Computed values

[DFT (r2SCAN)] Ba₃Mn₂MoO₉ [P6₃/mmc]: maximum local spin moment = 3.800 μB
[DFT (PBEsol)] CdZnO₂ [P3m1], -1% uniaxial strain along [0001]: lowest zone-center optical phonon frequency (negative if imaginary) = 32.50 cm⁻¹
[HSE06@PBE] silicon monophosphide, isolated sheet, on the lattice of GeP: theoretical lowest direct band-gap energy E_dir = 2.417 eV
[DFT (PBEsol)] TaTi₃Si₄ [Pmmm]: D(E) averaged from about 0.2 eV below to about 0.2 eV above EF = 0.578 states/eV per atom